Computed values

bare (111) face of copper, reaction Ru(tmm)(CO)3 → Ru(tmm)(CO)2* + CO* (Ru(tmm)(CO)3 = tricarbonyl(trimethylenemethane)ruthenium) at a full inhibitor layer of ethanol (bound by EtOH → C2H5O* + ½ H2; 4.7 per nm²), 1.48 nm² supercell, gas pressure 10 Pa | transition-state theory on r²SCAN+rVV10 (remark: not checked against measurements; the inhibitors move aside, over an unknown barrier; the top may be a constrained point on the way into the layer; with estimated vibrations) | log10 of the first-order pre-exponential factor for reaction of the adsorbed species in s⁻¹ at 250 °C: 12.6 | log10 of the rate constant from the adsorbed state in s⁻¹ at 250 °C: 2.9 | common logarithm of the rate coefficient for the reverse process (per second) at 250 °C: 7.4 | base-10 logarithm of the per-site forward rate in s⁻¹ at 250 °C, assuming no reverse reaction: -7.8
(0001) surface of wurtzite CoO bearing 5.7 bridging OH groups per square nanometre, representing cobalt native oxide, reaction O-H* + MoO2Cl2 → O-MoO2Cl* + HCl at a full inhibitor layer of butanethiol (bound by BuSH + OH* → C4H9S* + H2O; 5.7 per nm²), less one molecule per cell,, 1.40 nm² supercell, gas pressure 10 Pa | transition-state theory on r²SCAN+rVV10 (remark: not checked against measurements; from a constrained structure, not a true saddle; its electronic state is in doubt; the top may be a constrained point on the way into the layer; with estimated vibrations) | Arrhenius parameter E$_{a}$ for the rate constant from the adsorbed state at 400 °C: 0.19 eV | log10 of the first-order pre-exponential factor for reaction of the adsorbed species in s⁻¹ at 400 °C: 12.2 | log10 of the rate constant from the adsorbed state in s⁻¹ at 400 °C: 10.8 | decadic logarithm of the reaction probability per incident molecule at 400 °C: -3.0
bare TiN(100) slab, reaction Ru(tmm)(CO)3 → Ru(tmm)(CO)2* + CO* (Ru(tmm)(CO)3 = tricarbonyl(trimethylenemethane)ruthenium) at a full inhibitor layer of benzaldehyde (bound by benzaldehyde → benzaldehyde*; 2.2 per nm²), less one molecule per cell,, 1.78 nm² supercell, gas pressure 10 Pa | transition-state theory on optB88-vdW//r²SCAN+rVV10 (remark: not checked against measurements; a higher saddle may lie on the way; from a constrained structure, not a true saddle; the product can fall back, so it assumes a further step that takes 1 s; with estimated vibrations) | log10 of the net turnover frequency in s⁻¹ at 150 °C, neglecting competing reactions: -4.0 | log10 of the net turnover frequency in s⁻¹ at 250 °C, neglecting competing reactions: -5.9 | log10 of the net turnover frequency in s⁻¹ at 350 °C, neglecting competing reactions: -7.1
a-HfO$_{2}$ with a surface OH coverage of 6.7 per nm², reaction O-H* + Hf(NMe2)4 → O-Hf(NMe2)3* + HNMe2 (Hf(NMe2)4 = tetrakis(dimethylamido)hafnium) at a full inhibitor layer of butyltrihydroxysilane (bound by Si(nBu)(OH)3 + OH* → SiC4H11O3* + H2O; 4.2 per nm²), less one molecule per cell,, in-plane cell area 1.19 nm² | ωB97M-V//r²SCAN+rVV10 (remark: not checked against measurements; one patch of a glass that a learned potential made; the inhibitors move aside, over an unknown barrier; the reference layer relaxed to a lower form) | apparent barrier (transition state vs. separated reactants): 1.79 eV | activation energy from the adsorbed state: 2.84 eV | increase in TS energy caused by the inhibitor, relative to the uninhibited surface, each at its best site: 3.92 eV | ΔE$_{r}$ for forming the adsorbed products from the non-interacting reactants: 0.69 eV | reaction energy from the separated reactants to the separated products: 0.05 eV
bare Ru(0001) versus hydroxylated rutile SnO2(110), with 4.7 terminal OH and 4.7 bridging OH per nm², initial uptake of tricarbonyl(trimethylenemethane)ruthenium with no inhibitor, p$_{precursor}$ = 10 Pa | transition-state theory on rev-vdW-DF2//r²SCAN+rVV10 (no better than guessing on published processes) (remark: this method missed its lab check on sticking probabilities; first steps on ideal surfaces, not a film's selectivity; the limits are for a further step that takes 1 s or no time; this approach missed its lab check on selectivity; uptake on Ru(0001) may be too high) | lower limit of log10 r$_{uptake}$(Ru(0001)) − log10 r$_{uptake}$(SnO$_{2}$) at 150 °C: 13.5 | lower limit of log10 r$_{uptake}$(Ru(0001)) − log10 r$_{uptake}$(SnO$_{2}$) at 250 °C: 11.8 | lower limit of log10 r$_{uptake}$(Ru(0001)) − log10 r$_{uptake}$(SnO$_{2}$) at 350 °C: 10.7 | maximum log10 ratio of uptake rates, Ru(0001) over SnO$_{2}$, at 150 °C (upper bound): 17.7 | maximum log10 ratio of uptake rates, Ru(0001) over SnO$_{2}$, at 250 °C (upper bound): 15.9 | maximum log10 ratio of uptake rates, Ru(0001) over SnO$_{2}$, at 350 °C (upper bound): 13.9
a-Si$_{2}$N$_{2}$O with mixed termination (1.7 NH$_{2}$ + 3.4 OH + 3.4 NH per nm²), reaction O-H* + Hf(OtBu)4 → O-Hf(OtBu)3* + tBuOH (Hf(OtBu)4 = tetrakis(tert-butoxo)hafnium), in-plane cell area 1.18 nm² | HSE06-D3(BJ)//r²SCAN+rVV10 (remark: r2SCAN+rVV10 missed its lab check on barriers; a lower, reacted state exists; crowded by its periodic images; its edge-sharing tetrahedra may be unusually reactive; one patch of a glass that a learned potential made; the slab has a lower form) | activation energy from the adsorbed state: 0.34 eV
methylated amorphous SiO$_{2}$ as a model for SiOCH, with 2.8 Si–CH$_{3}$ nm⁻² and 1.4 OH nm⁻², bis(acetylacetonato)dicarbonylruthenium adsorbed on a full inhibitor layer of acetic acid (bound by AcOH + OH* → C2H3O2* + H2O; 0.7 per nm²), in-plane cell area 1.45 nm² | rev-vdW-DF2//r²SCAN+rVV10 (remark: not checked against measurements; crowded by its periodic images; one patch of a glass that a learned potential made; the slab may have a lower form) | adsorption energy for molecular (undissociated) adsorption, negative if favorable: -0.88 eV
bare W(110), reaction [C4H11O3P]* + Mo(cht)(CO)3 → [C4H11O3P]Mo(cht)(CO)2* + CO (Mo(cht)(CO)3 = tricarbonyl(cycloheptatriene)molybdenum) at a full inhibitor layer of butylphosphonic acid (bound by BuPO3H2 → PC4H10O3* + ½ H2; 5.4 per nm²), 1.48 nm² cell, gas at 10 Pa | transition-state theory on rev-vdW-DF2//r²SCAN+rVV10 (remark: not checked against measurements; from a constrained structure, not a true saddle; with estimated vibrations) | Arrhenius parameter E$_{a}$ for the rate constant from the adsorbed state at 250 °C: 6.25 eV | log10 of the rate constant from the adsorbed state in s⁻¹ at 250 °C: -50.9 | decadic logarithm of the reaction probability per incident molecule at 250 °C: -64.6
Si0.5Ge0.5(100)-(2×1), with one Cl on each dimer atom, reaction Cl* + SiH3Cl → H* + SiH2Cl2, 1.22 nm² cell | HSE06-D3(BJ)//r²SCAN+rVV10 (remark: r2SCAN+rVV10 missed its lab check on barriers; one random arrangement of the alloy) | activation energy from the adsorbed state: 1.40 eV | apparent barrier (transition state vs. separated reactants): 1.14 eV
bare (110) face of molybdenum, reaction Ru(tmm)(CO)3 → Ru(tmm)(CO)2* + CO* (Ru(tmm)(CO)3 = tricarbonyl(trimethylenemethane)ruthenium) at a full inhibitor layer of bis(dimethylamino)dimethylsilane (bound by SiMe2(NMe2)2 → SiC6H17N2* + ½ H2; 2.0 per nm²), 1.54 nm² supercell, gas pressure 10 Pa | transition-state theory on optB88-vdW//r²SCAN+rVV10 (remark: not checked against measurements; from a constrained structure, not a true saddle; the inhibitors move aside, over an unknown barrier; the rate leaves out the wait in a deeper state, so may be far too fast; the top may be a constrained point on the way into the layer; with estimated vibrations) | log10 of the rate constant from the adsorbed state in s⁻¹ at 250 °C: 11.2
bare Ru(0001), reaction [C3H3N2]* + HfCl4 → Cl* + [C3H3N2]HfCl3* at a full inhibitor layer of imidazole (bound by imidazole → C3H3N2* + ½ H2; 4.4 per nm²), 1.57 nm² cell, gas at 10 Pa | transition-state theory on r²SCAN+rVV10 (remark: not checked against measurements; from a constrained structure, not a true saddle; the top may be a constrained point on the way into the layer; with estimated vibrations) | Arrhenius parameter E$_{a}$ for the rate constant from the adsorbed state at 250 °C: 1.47 eV | log10 of the first-order pre-exponential factor for reaction of the adsorbed species in s⁻¹ at 250 °C: 13.1 | log10 of the rate constant from the adsorbed state in s⁻¹ at 250 °C: -1.0 | common logarithm of the rate coefficient for the reverse process (per second) at 250 °C: 0.3 | base-10 logarithm of the per-site forward rate in s⁻¹ at 250 °C, assuming no reverse reaction: -1.0
bare Cu(111) versus amorphous HfO2 with 6.7 OH per nm², initial uptake of tetrakis(ethylmethylamido)hafnium with no inhibitor, precursor at 10 Pa | transition-state theory on rev-vdW-DF2//r²SCAN+rVV10 (no better than guessing on published processes) (remark: this method missed its lab check on sticking probabilities; first steps on ideal surfaces, not a film's selectivity; one patch of a glass that a learned potential made; this approach missed its lab check on selectivity; uptake on Cu(111) may be too high; uptake on HfO2 may be too high) | log10 of the relative uptake rate on Cu(111) versus HfO$_{2}$ at 150 °C: 0.0 | log10 of the relative uptake rate on Cu(111) versus HfO$_{2}$ at 250 °C: -0.4 | log10 of the relative uptake rate on Cu(111) versus HfO$_{2}$ at 350 °C: -1.5
Cu2O(100) with 5.6 bridging OH per nm² (a model of copper's native oxide), carrying the product of O-H* + CoCp2 → O-Co(C5H5)* + CpH, H2 adsorbed, 1.43 nm² cell, gas at 10 Pa | transition-state theory on HSE06-D3(BJ)//r²SCAN+rVV10 (remark: not checked against measurements; a bond of the adsorbed molecule is much longer than in the gas; the precursor's own reaction is doubtful) | log10 of the fractional coverage of physisorbed or chemisorbed intact molecules in equilibrium with the gas at 250 °C, not counting reactions: -15.3
Si(100)-(2×1) with one Si–NH$_{2}$ and one Si–H per dimer and all Si–NH$_{2}$ sites along the same edge of the row, reaction N-H* + HfCl4 → N-HfCl3* + HCl at a full inhibitor layer of butanethiol (bound by BuSH + NH2* → C4H9S* + NH3; 3.4 per nm²), less one molecule per cell,, 1.18 nm² supercell, gas pressure 10 Pa | transition-state theory on r²SCAN+rVV10 (remark: not checked against measurements; from a constrained structure, not a true saddle; with estimated vibrations) | log10 of the net turnover frequency in s⁻¹ at 150 °C, neglecting competing reactions: -4.2 | log10 of the net turnover frequency in s⁻¹ at 250 °C, neglecting competing reactions: -1.4 | log10 of the net turnover frequency in s⁻¹ at 350 °C, neglecting competing reactions: -1.1
clean TiSi$_{2}$(001) with the C54 structure, reaction C2H5O* → C2H4O + H* at a full inhibitor layer of ethanol (bound by EtOH → C2H5O* + H*; 5.1 per nm²), in-plane cell area 1.57 nm² | RPBE//r²SCAN+rVV10 (remark: r2SCAN+rVV10 missed its lab check on layers' densities and losses; a lower path may exist; the slab has a lower form) | activation energy (E$_{act}$): 2.02 eV | largest local barrier along the path, from an on-path minimum: 1.90 eV
bare (111) face of platinum, reaction C4H10O3P* + H2O → BuPO3H2 + OH* at a full inhibitor layer of butylphosphonic acid (bound by BuPO3H2 → PC4H10O3* + ½ H2; 4.8 per nm²), in-plane cell area 1.67 nm² | optB88-vdW//r²SCAN+rVV10 (remark: r2SCAN+rVV10 missed its lab check on layers' densities and losses; other bonds change too) | reaction energy from the separated reactants to the separated products: 2.63 eV | product desorption energy: 2.00 eV